Formula, System, Method, Remark, Total energy relative to the AbbA BccB-stacked bilayer [meV per unit cell], d_int (distance between the layers' facing atomic planes) [Å], Potential step ΔV (upper minus lower vacuum) [mV]
parallel bilayer of GaSe-type InTe with its upper layer shifted 5/12 of the cell's long diagonal from AbbA AbbA stacking, "sites lettered from the bottom, anions in capitals, AbbA BccB is at 1/3", r2SCAN+rVV10, not checked against measurements, 12.62, 3.471, -20.8